DFT results

We ran PBEsol on La2Y3(11-20) surface (R-3m, rhombohedral) (d_slab = 7.2 Å) and found that its density of states within about 0.2 eV of the Fermi energy is 1.627 states/eV per atom. We ran r2SCAN on Mo3Nb2Ta(010) surface (Cmm2, orthorhombic) (d_slab = 11.4 Å) and found that its calculated VBM–CBM gap is 0.0 eV. When the (0001) surface of RhAl3 (P63/mmc) (7.7 Å film) is calculated with BLYP, the workfunction is 3.4 eV. When Ga2Ge3Lu3Ni (P-62m, hexagonal) is calculated with HSE06, the calculated VBM–CBM gap is 0.0 eV. When the neutral point defect V_Al (site 3 of 3) in Ag7Al3 (P1, triclinic) (30-atom supercell, Al-rich conditions) is calculated with PBEsol, the ΔEf is 0.9 eV. We ran DD-RSH-CAM on the neutral point defect V_O (3-fold site) in Al2O3 (Cm, monoclinic) (supercell of 30 atoms) and found that its calculated maximum gap around the Fermi energy is 7.178 eV and its calculated energy of the lowest unoccupied state relative to the highest occupied state is 7.178 eV. When undoped Al2O3 (α (sapphire), R-3c) is measured, the band gap is 8.8 eV. We ran PBEsol on the point defect Ta_Nb (site 1 of 2) in a sheet of Nb2Se3 (on 1 of 14 sublattice sites) and found that its density of states within about 0.4 eV of the Fermi energy is 0.384 states/eV per atom. We ran r2SCAN on the point defect In_Al (5-fold site) in Al3LaSi (I4mm, tetragonal) (on 1 of 15 sublattice sites) and found that its a-axis lattice constant is 4.284 Å, its cell length c is 11.14 Å, its ⟨dNN⟩ (dopant site, 5-fold coordination) is 2.716 Å and its atomic volume change ΔΩ/Ω0 is 1.610 %. When the point defect In_Si in As2CdSi (P-4m2, tetragonal) (on 1 of 8 sublattice sites) is calculated with SOGGA, the substitution energy E_sub is -0.4 eV. We ran HSE06 on Ge6SnTe8 (R-3, rhombohedral) and found that its calculated VBM–CBM gap is 0.3 eV. We ran HSE06 on the neutral point defect Te_Se in a sheet of Sb2SeTe2 (supercell of 20 atoms) (remark: doubtful) and found that its CBM depth below vacuum is 4.5 eV. We ran HISS on the (100) surface of CaMgSb (I4/mmm) (8.8 Å film) (remark: doubtful: the gap is so narrow that the bands may be crossed or inverted) and found that its calculated min. direct gap is 0.563 eV. When B3GaMo3 (Imm2, orthorhombic) is calculated with optPBE-vdW (remark: doubtful: it includes the strain energy of another functional's geometry), the mixing energy relative to Mo3B4 and Mo3Ga4 in the Immm structure is 23.31 meV atom⁻¹. We ran r2SCAN+D4 on the point defect Au_Si in Ba3O5Si (I4/mcm, tetragonal) (on 1 of 4 sublattice sites) and found that its cell spin magnetic moment is 1 μ_B and its largest atomic spin magnetic moment is 0.247 μ_B. When MoO8ReV (P3m1, trigonal) is calculated with rev-vdW-DF2, the density of states within about 0.4 eV of the Fermi energy is 0.311 states/eV per atom, the spin polarisation near the Fermi level is 61.86 %, the largest atomic spin magnetic moment is 1.438 μ_B and the mixing energy relative to VMo2O8 and VRe2O8 in the P-3m1 structure is -8.127 meV atom⁻¹. When Y2Au2SiGe (Cm) is calculated with r2SCAN+SOC, the calculated VBM–CBM gap is 0.0 eV. When the neutral point defect V_Zn (site 1 of 2) in ordered Mg0.4Zn0.6Te (I-4m2, tetragonal) (supercell of 30 atoms) is calculated with PBEsol, the calculated maximum gap around the Fermi energy is 1.398 eV and the calculated energy of the lowest unoccupied state relative to the highest occupied state is 0.000 eV. We ran r2SCAN+SOC on the point defect I_S in InS2Sc4 (P2_1/m, monoclinic) (on 1 of 8 sublattice sites) (remark: doubtful: it includes the strain energy of another functional's geometry) and found that its substitution energy E_sub is 3.7 eV. We ran r2SCAN on Y3Rh2ZnAu2 (Ama2) and found that its mean nearest-neighbour (NN) distance of zinc for a coordination number of 10 is 2.999 Å. When ZnHg2Se3 (P1) is calculated with HSE06+D3(BJ) (remark: doubtful: it includes the strain energy of another functional's geometry), the mixing energy relative to HgSe and ZnSe in the P3221 structure is 22.30 meV atom⁻¹. When Cu2Fe2Co2SnGe3 (Pmm2) is calculated with r2SCAN (remark: doubtful), the G_VRH is 69.64 GPa, the Hill-averaged Young's modulus is 179.7 GPa, the highest Gamma-point phonon wavenumber of the calculated cell is 307.8 cm^-1, the mixing energy relative to CuFeCoGe2 and CuFeCoSn2 in the Pmma structure is -17.94 meV atom⁻¹, the ν_VRH is 0.290 and the longitudinal wave velocity of the polycrystalline aggregate is 5.278 km/s. We ran EAM (force field) on Cu2Ni(0001) surface (P-3m1, trigonal) (d_slab = 12.2 Å) and found that its surface formation energy is 2.1 J/m^2. When ordered Hf0.8Ti0.2C(100) surface (I4/m, tetragonal) (d_slab = 10.8 Å) is calculated with HSE06 (remark: doubtful: it includes the strain energy of another functional's geometry), the surface formation energy is 2.6 J/m^2. When the point defect Si_Al (site 1 of 2) in Al3Ru5Ta2 (P-1, triclinic) (on 1 of 9 sublattice sites) is calculated with r2SCAN, the density of states within about 0.4 eV of the Fermi energy is 0.319 states/eV per atom.